First-principles data

## Sr2Si3O8 in #14
PBE0 results
net magnetization: 0.00 μ_B/atom

## CuInZrSe2S in #62
r²SCAN+rVV10 results
net magnetization: 0.00 μ_B/atom

## AgInSnSe2S2 in #74
r²SCAN+rVV10 results
net magnetization: 0.00 μ_B/atom

## Pd4HgSb12 in #204
r²SCAN+rVV10 results
net magnetization: 0.00 μ_B/atom

## BaCd17Zn18Se36 in #121
HSEsol results
net magnetization: 0.00 μ_B/atom

## Na2Y2Hg3 in #123
r²SCAN+rVV10 results
net magnetization: 0.00 μ_B/atom

## Na2Si2O5 in I-4
DFT-r2SCAN results
net magnetization: 0.00 μ_B/atom

## LaSi in #141
r²SCAN+rVV10 results
net magnetization: 0.00 μ_B/atom

## MoO3 in #129
DFT-r2SCAN results
net magnetization: 0.00 μ_B/atom

## HfZrO4 in #19
DFT-r2SCAN results
net magnetization: 0.00 μ_B/atom

## PaPdGa4Sn in #25
DFT-r2SCAN results
net magnetization: 0.00 μ_B/atom

## Ti13Si4B22 in Pmmm
DFT-PBEsol results
net magnetization: 0.00 μ_B/atom

## Zr2Cu2GeSi in #107
DFT-r2SCAN results
net magnetization: 0.00 μ_B/atom

## CuInUS3 in #63
r²SCAN+rVV10 results
remark: the magnetic order is undecided
net magnetization: 0.33 μ_B/atom

## Mg3Zn11O14 in #143
r²SCAN+rVV10 results
net magnetization: 0.00 μ_B/atom

## Sc3Ti3C4 in #164
DFT-r2SCAN results
remark: the magnetic order is undecided
net magnetization: 0.03 μ_B/atom

## HfMo in #221
DFT-r2SCAN results
net magnetization: 0.00 μ_B/atom

## SrPbGaTaO6 in #146
DFT-r2SCAN results
net magnetization: 0.00 μ_B/atom

## CaCdTe2 in #166
r²SCAN+rVV10 results
net magnetization: 0.00 μ_B/atom

## Cu9Nb8O24 in #12
DFT-r2SCAN results
remark: the magnetic order is undecided
net magnetization: 0.02 μ_B/atom

## LaHo3(OH)12 in P-6
DFT-r2SCAN results
remark: 4f moments left out
net magnetization: 0.00 μ_B/atom

## La2ReO4Cl2 in #65
r²SCAN+rVV10 results
net magnetization: 0.00 μ_B/atom

## SrSc3Os2Ge in #129
DFT-r2SCAN results
net magnetization: 0.00 μ_B/atom

## NaCrF6 in Pnma
r²SCAN+U+rVV10 results
remark: the magnetic order is undecided
net magnetization: 0.12 μ_B/atom

## Li2MnTiO4 in Imma
r²SCAN+U results
net magnetization: 0.00 μ_B/atom

## HgSe in #62
rev-vdW-DF2 results
net magnetization: 0.00 μ_B/atom

## Mg5In6O8(PO4)4 in #12
r²SCAN+rVV10 results
net magnetization: 0.00 μ_B/atom

## Zr2Se in #58
r²SCAN+rVV10 results
net magnetization: 0.00 μ_B/atom

## Hf in Imm2
DFT-r2SCAN results
net magnetization: 0.00 μ_B/atom

## Li4GaAl3O8 in #166
DFT-r2SCAN results
net magnetization: 0.00 μ_B/atom

## Sc4TcPt11 in #139
DFT-r2SCAN results
net magnetization: 0.00 μ_B/atom

## AlSn2I3Cl4 in #147
HSE06+D3 results
net magnetization: 0.00 μ_B/atom